Crystal; Space group; Theory; Result
Na3Fe2SnO6; C2; r2SCAN+U shifted to the HSE06 gap; "b-axis refractive index at 589 nm 1.44; refractive index along c* at a wavelength of 589 nm 1.88; RI at 589 nm (along a) 2.01"
Ba2Zn4SnGe3; P-4m2; r²SCAN; "Fermi-level DOS projected onto Ba 5d orbitals (per eV per Ba atom) 0.13; Fermi-level DOS projected onto Zn 3d orbitals (per eV per Zn atom) 0.008; Fermi-level DOS projected onto Sn 5s orbitals (per eV per Sn atom) 0.053; Fermi-level DOS projected onto Sn 5p orbitals (per eV per Sn atom) 0.32; Fermi-level DOS projected onto Ge 4s orbitals (per eV per Ge atom) 0.025; Fermi-level DOS projected onto Ge 4p orbitals (per eV per Ge atom) 0.29"
YInGa2S6; C2/c; r²SCAN; "elastic stiffness constant C11 101 GPa; elastic stiffness constant C12 47.6 GPa; elastic stiffness constant C13 48.6 GPa; elastic stiffness constant C22 94.3 GPa; elastic stiffness constant C23 55.1 GPa; elastic stiffness constant C33 115 GPa"
Na3LaSc2Se6; C2/m; r2SCAN+rVV10 shifted to the HSE06 gap; "long-wavelength limit of the optical refractive index n∞ 2.44; high-frequency relative permittivity 5.97; refractive index at a wavelength of 589 nm 2.65; long-wavelength birefringence 0.165; birefringence at 589 nm 0.240; energy at which direct absorption first reaches 1 per micrometre 3.14 eV"
Pt2ZrIn; Pmmn; r²SCAN; "indium 5p occupation number per atom 2.4; occupied In 5p band center relative to the Fermi level -3.81 eV"
RbLiOsBr6; P312; r2SCAN+rVV10 shifted to the HSE06 gap; "long-wavelength limit of the optical refractive index n∞ 2.04; high-frequency relative permittivity 4.16; refractive index at a wavelength of 589 nm 1.98; long-wavelength birefringence 0.139; birefringence at 589 nm 0.136; energy at which direct absorption first reaches 1 per micrometre 1.47 eV"
C17H13NO3; P-1; r2SCAN+rVV10; "shortest C–H distance 1.08 angstrom; shortest C–O distance 1.20 angstrom; shortest C–N distance 1.29 angstrom; nearest-neighbour C–C distance 1.36 angstrom"
Co2AuSn4; R-3m; r²SCAN; "reflectance (λ = 450 nm) 54 %; reflectance (λ = 550 nm) 53 %; reflectance (λ = 633 nm) 52 %; reflectance (λ = 650 nm) 52 %"
LaPd2Zn3; P6/mmm; r²SCAN; average volume per atom 18 Å³ per atom
ScHf2Rh5; Pbam; r²SCAN; "imaginary dielectric function ε2 (interband only) at 3 eV 17; imaginary dielectric function ε2 (interband only) at 5 eV 15"
LaAuO2; P63/mmc; r2SCAN + spin-orbit coupling; "valence-band spin splitting 0.00 meV; valence-band spin-splitting coefficient α 0.00 eV Å; conduction-band spin splitting 0.00 meV; CB spin-splitting coefficient α 0.00 eV Å"
TiNbZn6; P4/mmm; r²SCAN; "elastic stiffness constant C11 171 GPa; elastic stiffness constant C12 89.5 GPa; elastic stiffness constant C13 97.6 GPa; elastic stiffness constant C33 169 GPa; elastic stiffness constant C44 91.5 GPa; elastic stiffness constant C66 87.8 GPa"
BaPdO3; C2/m; r²SCAN; average volume per atom 14 Å³ per atom
Ca2AlTiO6; P21/c; r²SCAN; magnetic moment per atom 0.1 μB/atom
Y6P3TeSe2; C2/m; r²SCAN; "reflectance (λ = 450 nm) 26 %; reflectance (λ = 550 nm) 21 %; reflectance (λ = 633 nm) 14 %; reflectance (λ = 650 nm) 13 %"
Ba3La3ScTe8; R-3m; r2SCAN+rVV10; "average net Bader charge per Ba atom 1.34 e; average net Bader charge per La atom 1.66 e; average net Bader charge per Sc atom 1.70 e; average net Bader charge per Te atom -1.34 e"
Tl2GeSe2S; C2/m; r2SCAN+rVV10; "shortest Ge–S distance 2.27 angstrom; shortest Ge–Se distance 2.31 angstrom; shortest Tl–Se distance 3.10 angstrom"
iron monoaluminide; Cm; r²SCAN; "mean Fe Bader volume 16.3 Å³; mean Al Bader volume 9.6 Å³"
La2Pd4Sb3P; P-4m2; r²SCAN; formation energy -1.0 eV/atom
Ba2Cu(AsO4)2; P-1; r2SCAN+U; max. atomic-sphere spin moment ms 0.69 Bohr magnetons
Cs2PuO3; Cmc21; r2SCAN shifted to the HSE06 gap; "long-wavelength limit of the optical refractive index n∞ 1.84; high-frequency relative permittivity 3.39; refractive index at a wavelength of 589 nm 1.88; long-wavelength birefringence 0.098; birefringence at 589 nm 0.118; constringence 28"
V2IBr3; C2/m; r2SCAN+U+rVV10; "energy above the ground-state hull 14 meV atom⁻¹; theoretical density 4.65 g cm⁻³; formation energy per atom including spin-orbit coupling -1.078 eV/atom"
LaAuAl4Si2; R-3m; r²SCAN; "reflectance (λ = 450 nm) 49 %; reflectance (λ = 550 nm) 50 %; reflectance (λ = 633 nm) 50 %; reflectance (λ = 650 nm) 49 %"
PdAs2F8; C2/m; r2SCAN+rVV10 shifted to the HSE06 gap; "refractive index at 589 nm at 16° to the c axis 1.53; refractive index at 589 nm for light polarized at 15° to a 1.69; b-axis refractive index at 589 nm 1.79"